Within DFT (PBEsol), TaAl2 in P6222 is found to have a volume of 16 Å³/atom.